1. cubic Al₃InP₄ in P4̄3m, Au substitutional on In, chemically ordered alloy: DD-RSH-CAM distance from the Au atom to its nearest neighbour, P (charge +1) 2.47 Å, displacement of the Au atom from the lattice site (charge +1) 0.01 Å, distance from the Au atom to its nearest neighbour, P (charge 0) 2.41 Å, displacement of the Au atom from the lattice site (charge 0) 0.14 Å, distance from the Au atom to its nearest neighbour, P (charge -2) 2.45 Å, displacement of the Au atom from the lattice site (charge -2) 0.01 Å
2. cubic Al₃GaP₄ in P4̄3m, Au substitutional on Al, chemically ordered alloy: DD-RSH-CAM distance from the Au atom to its nearest neighbour, P (charge +1) 2.45 Å, displacement of the Au atom from the lattice site (charge +1) 0.01 Å, distance from the Au atom to its nearest neighbour, P (charge 0) 2.41 Å, displacement of the Au atom from the lattice site (charge 0) 0.12 Å, distance from the Au atom to its nearest neighbour, P (charge -1) 2.43 Å, displacement of the Au atom from the lattice site (charge -1) 0.02 Å